Formula  Symmetry  Method  Remark  Bulk over shear modulus  Longitudinal sound speed [km/s]  Transverse sound speed [km/s]  Mean sound speed [km/s]  Debye temperature [K]  Minimum lattice thermal conductivity [W/(m K)]
Y2MgNi3Ge4  No. 115  r2SCAN  metallic, and in good metals electrons carry most of the heat  1.99  5.31  2.91  3.25  377  0.94
AgCuGa2Te2Se2  No. 5  r2SCAN+rVV10  -  2.64  3.89  1.95  2.19  221  0.50
LaRh2Al5  No. 71  r2SCAN  metallic, and in good metals electrons carry most of the heat  2.11  5.41  2.92  3.26  368  0.90
La4Ir2F  No. 227  r2SCAN  metallic, and in good metals electrons carry most of the heat  2.66  3.19  1.59  1.79  173  0.38
Sr6P3N  No. 148  r2SCAN+rVV10  -  2.67  3.97  1.99  2.23  211  0.45
SrAuAl4Ge2  R-3m  r2SCAN  metallic, and in good metals electrons carry most of the heat  1.63  5.06  2.94  3.26  351  0.79
Zr3CoAl3Sn2  No. 189  r2SCAN  metallic, and in good metals electrons carry most of the heat  1.74  5.55  3.17  3.52  393  0.93
Zr5Fe4Zn  P4/mmm  r2SCAN  metallic, and in good metals electrons carry most of the heat  2.56  4.97  2.52  2.82  329  0.85
BaCu(SeO3)2  No. 14  r2SCAN  -  1.85  3.73  2.09  2.33  277  0.70
Ca3CuIn3Si2  No. 189  r2SCAN  metallic, and in good metals electrons carry most of the heat  1.38  4.90  2.98  3.29  347  0.76
Y5Si2As2  No. 64  r2SCAN  metallic, and in good metals electrons carry most of the heat  1.84  5.12  2.88  3.20  333  0.74
C7H6ClNS  No. 2  r2SCAN+rVV10  -  1.90  3.71  2.06  2.30  308  0.88
C22H17N  No. 5  r2SCAN+rVV10  -  3.59  3.54  1.60  1.80  255  0.85
V2CrNi  P4/mmm  r2SCAN  metallic, and in good metals electrons carry most of the heat  2.14  6.10  3.27  3.66  471  1.3
IrPd2Zn3Ga3  No. 189  r2SCAN  metallic, and in good metals electrons carry most of the heat  3.38  4.33  1.99  2.25  272  0.77
Co3O2F4  P-1  r2SCAN+U  -  2.47  6.41  3.29  3.68  493  1.5
Zr2CuAuGa2  No. 156  r2SCAN  metallic, and in good metals electrons carry most of the heat  1.79  5.05  2.86  3.18  364  0.89
Ni4PdPt  No. 12  r2SCAN  metallic, and in good metals electrons carry most of the heat  2.54  5.12  2.60  2.91  376  1.1
KAuSe  No. 63  r2SCAN+rVV10  -  2.18  2.29  1.22  1.36  133  0.28
ZnSc5S8  No. 216  r2SCAN  metallic, and in good metals electrons carry most of the heat  2.99  6.19  2.98  3.35  360  0.88
La2Ni3PdAs4  No. 115  r2SCAN  metallic, and in good metals electrons carry most of the heat  2.30  4.89  2.57  2.87  328  0.82
Ti8Mo2Ir  No. 12  r2SCAN  metallic, and in good metals electrons carry most of the heat  2.54  5.68  2.89  3.23  381  1.0
La6TeSe2S3  No. 12  r2SCAN+rVV10  metallic, and in good metals electrons carry most of the heat  2.00  4.58  2.51  2.79  275  0.58
Ca2NF  R-3m  r2SCAN  -  1.54  6.74  3.97  4.40  528  1.3
Sr2Mn2O4Te  No. 62  r2SCAN  -  1.96  4.93  2.72  3.03  346  0.85
Y2ZrPt9  No. 123  r2SCAN  metallic, and in good metals electrons carry most of the heat  2.35  4.35  2.27  2.54  295  0.75
ZrSiSb2  Pm  r2SCAN  metallic, and in good metals electrons carry most of the heat  1.46  5.04  3.02  3.34  352  0.77
Ti3SnO8  No. 71  r2SCAN  -  2.06  8.67  4.70  5.25  706  2.1
Sr2Rh2Ga3  No. 12  r2SCAN  metallic, and in good metals electrons carry most of the heat  2.12  4.27  2.30  2.57  276  0.64
Ti4AgIn  Cmmm  r2SCAN  metallic, and in good metals electrons carry most of the heat  2.86  4.98  2.43  2.73  312  0.80
Ta3Mn2  No. 123  r2SCAN  metallic, and in good metals electrons carry most of the heat  2.15  5.19  2.78  3.10  375  0.99
Nb3WSe8  No. 8  r2SCAN+rVV10  -  1.59  3.53  2.06  2.29  244  0.54